Compound; Symmetry; System; Functional; Remark; Result
nitrogen ad-atom on a single freestanding sheet of 2H-phase MoTe2; -; -; dielectric-dependent range-separated hybrid r2SCAN; "the same atoms are lower as another defect; such values missed their lab check"; "(2+/+) level relative to the valence band maximum -0.03 eV; (2+/+) level's depth below the conduction band minimum 1.93 eV; (+2/+1) charge transition level relative to the vacuum level -5.43 eV; (+/0) level relative to the valence band maximum 0.76 eV; (+/0) level's depth below the conduction band minimum 1.14 eV; (+1/0) charge transition level relative to the vacuum level -4.64 eV"
m-hafnium oxide; -; substitutional phosphorus impurity at the oxygen site (P_{O}), 3-fold Hf-coordinated O site, mean distance 2.08 Å, total magnetic moment 0 μB for q = +3 and 1 μB for q = +2, metastable configuration for q = +3; DD-r2SCAN; "it has rearranged away from the named sites; one charge is never the lowest (negative U)"; "(3+/2+) level relative to the valence band maximum 3.47 eV; (3+/2+) level's depth below the conduction band minimum 3.11 eV"
α-alumina; R-3c; substitutional osmium impurity at the aluminum site (Os_{Al}), spin-polarized, total moment 2 μB at charge state +3 and 3 μB at charge state +2; DD-r2SCAN; -; "(3+/2+) level relative to the valence band maximum 0.72 eV; (3+/2+) level's depth below the conduction band minimum 9.43 eV"
Ga atom inserted into amorphous Si2N2O; -; averaged over the lowest-energy site in each cell; PBEsol on r2SCAN geometries; "not checked against measurements; a learned potential made the glass; the guest binds to a flaw of the glass in some cells; inside a band"; (3+/+) level relative to the valence band maximum -0.15 eV
3R-MoS2; R3m; Co on Mo's site; r2SCAN+rVV10 with HSE06 band edges; "less sure for a partly filled d or f shell; this method missed its lab check"; "(0/-) level relative to the valence band maximum 0.65 eV; (0/-) level's depth below the conduction band minimum 0.78 eV; (-/2-) level relative to the valence band maximum 0.97 eV; (-/2-) level's depth below the conduction band minimum 0.46 eV"
beta-gallium oxide; -; carbon-vacancy pair (C_{O}–Vac_{O}), most stable geometry for each charge state; HSE06; "its two charges lie on unlike sites or axes; not checked against measurements"; "(0/2-) level relative to the valence band maximum 3.74 eV; shift per unit pressure of the (0/-2) defect level measured from the valence band edge, ET − EV -4 meV/GPa; d[EC − ε(0/-2)]/dP 50 meV/GPa"
B-niobium pentoxide; C2/c; substitutional molybdenum impurity at the niobium site (Mo_{Nb}); G0W0 from r2SCAN + r2SCAN relaxation energies; "less sure for a partly filled d or f shell; the host's gap is unsure; not converged with the cell's size; not checked against measurements"; (+/0) level relative to the valence band maximum 3.10 eV
indium phosphide; -; vacancy-hydrogen pair (Vac_{In}–H_{i}), most stable geometry for each charge state; HSE06; -; "(-/2-) level relative to the valence band maximum 0.65 eV; shift per unit pressure of the (-1/-2) defect level measured from the valence band edge, ET − EV -33 meV/GPa; d[EC − ε(-1/-2)]/dP 122 meV/GPa"
zinc blende GeSi; -; substitutional gallium impurity at the silicon site (Ga_{Si}); DD-RSH-CAM; "may be too deep; this method missed its lab check"; "(0/-) level relative to the valence band maximum 0.21 eV; (0/-) level's depth below the conduction band minimum 0.79 eV"
zinc blende aluminum phosphide; F-43m; substitutional zirconium impurity at the aluminum site (Zr_{Al}); HSE06; "less sure for a partly filled d or f shell; this method missed its lab check"; "(+/0) level relative to the valence band maximum 1.83 eV; (+/0) level's depth below the conduction band minimum 0.45 eV"
rutile tin dioxide; P42/mnm; oxygen vacancy defect (Vac_{O}), most stable geometry for each charge state; HSE06; not checked against measurements; "(2+/+) level relative to the valence band maximum 2.42 eV; shift per unit pressure of the (+2/+1) defect level measured from the valence band edge, ET − EV 2 meV/GPa; d[EC − ε(+2/+1)]/dP 53 meV/GPa"
β-silicon nitride; -; substitutional rhenium impurity at the silicon site (Re_{Si}), overall spin moment 0 μB when the defect charge is -1, 1 μB when it is -2, metastable arrangement when it is -2; HSE06; one charge is never the lowest (negative U); "(-/2-) level relative to the valence band maximum 4.99 eV; (-/2-) level's depth below the conduction band minimum 0.78 eV"
substitutional C on the Se site in a freestanding puckered SnSe monolayer; -; -; dielectric-dependent range-separated hybrid r2SCAN; "one charge is never the lowest in HSE06 (negative U); such values missed their lab check"; "(0/-) level relative to the valence band maximum 1.08 eV; (0/-) level's depth below the conduction band minimum 1.11 eV; (0/-1) charge transition level relative to the vacuum level -4.00 eV"
aluminum antimonide; -; substitutional carbon impurity at the antimony site (C_{Sb}); HSE06 + a hydrogenic model with r2SCAN's band mass; "spin-orbit coupling matters here, and is left out; not checked against measurements"; "(0/-) level relative to the valence band maximum 0.06 eV; (0/-) level's depth below the conduction band minimum 1.70 eV"
trigonal yttrium oxyfluoride; -; interstitial arsenic (As_{i}); r2SCAN with HSE06 band edges; "a lower state may be missing; the guest may have taken a host atom's site; an unsure finite-size correction; the host's gap may be too narrow"; "(5+/3+) level relative to the valence band maximum 1.26 eV; (5+/3+) level's depth below the conduction band minimum 5.38 eV; (3+/+) level relative to the valence band maximum 3.35 eV; (3+/+) level's depth below the conduction band minimum 3.29 eV"
disilicon dinitride oxide; Cmc21; substitutional iron impurity at the silicon site (Fe_{Si}); DD-RSH-CAM; "less sure for a partly filled d or f shell; the carriers may be the host's own; a charge may not be stable; the host's gap may be too wide; this method missed its lab check"; "(2+/+) level relative to the valence band maximum 0.42 eV; (2+/+) level's depth below the conduction band minimum 7.69 eV"